{"compound": "MgCdTe2", "space_group": "R3m", "system": "(0001) biaxial strain, ε = +1.5%", "method": "hybrid DFT (HSE06)", "calculated Eg^dir [eV]": 2.043}